Simulation summary

Formula, Symmetry, Case, Theory, Remark, Result
Sr2Y2O5, C2/m, -, DFT (PBEsol), doubtful, direction-averaged hole mass m_h (harmonic mean) 1.294 m0
Li3GaP2O8, "C2/m, #12", -, MACE-MPA-0 (machine-learned potential), -, V/N 9.9 Å3/atom
Bi3AsSe6, R3m, +1% biaxial strain in the (0001) plane, r²SCAN+D3(BJ), -, lattice parameter a 4.088 Å; c lattice constant 57.25 Å; D_calc 7.068 g/cm³; mean nearest-neighbor separation 2.840 Å; min. As–1NN distance 2.698 Å; maximum distance from As to its first-shell neighbors 2.878 Å
AlSbO4 (aluminium antimonate), "P2/c, #13", on the lattice of AlVO4, DD-RSH-CAM+SOC, -, theoretical bandgap energy 7.18 eV
CdScAsSe, "R3m, #160", -, DFT-LDA, -, elastic modulus C13 51.14 GPa; elastic modulus C33 77.00 GPa; elastic modulus C44 6.96 GPa; Poisson's ratio (Hill) 0.428; isotropic aggregate V_P 3.903 km s⁻¹; aggregate shear-wave velocity V_S 1.388 km s⁻¹
Ba2N2H, "C2/c, #15", +1% biaxial strain in the (001) plane, r2SCAN meta-GGA, -, DOS within ~0.2 eV of E_F 0.392 states/eV per atom; total energy per atom referenced to zero strain 0.600 meV/atom; half-trace of the in-plane stress tensor (compression negative) 0.437 GPa
Bi2Sb2S3Se3, "R3m, #160", -, HSE06+D3(BJ), -, theoretical bandgap energy 0.72 eV
BiSb3P4Te4, "P1, #1", -, DFT-LDA, -, G_Hill 12.26 GPa; polycrystalline Young's modulus (Hill) 31.00 GPa; Poisson's ratio (Hill) 0.265
Sr3Ga3Ge2SbO14, "P321, #150", "+3% biaxial strain in the (0001) plane, other dimensions held", r²SCAN+D3(BJ), -, total energy per atom referenced to zero strain 16.46 meV/atom; half-trace of the in-plane stress tensor (compression negative) 6.146 GPa
Ti3Co2Cu3, P-62m, -, EAM (force field), -, G_Hill 31.69 GPa; polycrystalline Young's modulus (Hill) 86.00 GPa; elastic modulus C11 118.6 GPa; elastic modulus C12 84.63 GPa; elastic modulus C13 90.39 GPa; elastic modulus C33 140.3 GPa
ZnO (zinc monoxide), -, +6.75% shear strain between [0001] and [1-100], SCAN+rVV10, -, total energy per atom referenced to zero strain 5.913 meV/atom; shear stress 2.643 GPa
TaMoRu4Rh2, "P4/mmm, #123", -, HSE06 hybrid DFT, -, DOS within ~0.2 eV of E_F 0.657 states/eV per atom
HgZn4S5, "I-4, #82", +0.8% biaxial strain in the (001) plane, DFT (PBEsol), -, low-frequency dielectric constant 10.8
In3GaN3Sb, "R3m, #160", -, DFT (PBEsol), -, elastic modulus C33 157.9 GPa; elastic modulus C44 24.73 GPa; Poisson's ratio (Hill) 0.346; isotropic aggregate V_P 4.596 km s⁻¹; aggregate shear-wave velocity V_S 2.232 km s⁻¹; Debye temperature from elastic constants 284.0 K
BaRhAu2, "R-3m, #166", -, r2SCAN meta-GGA, -, electrical resistivity at 300 K 29.0 μΩ cm
HfZr2O6, "P-31m, #162", -, mBJ, doubtful, conduction-band effective mass 1.55 m0